Simulation summary

When vacancy-mediated vanadium diffusion in ScAl (Pm-3m, no. 221) (on Al's site, paired with a vacancy of Al) is calculated with optB86b-vdW on r2SCAN geometries (remark: the same calculation in r2SCAN missed its lab check; the whole cell distorts, so it may depend on the cell's size; an upper bound), the extrinsic diffusion activation energy (fixed vacancy concentration) is 2.70 eV.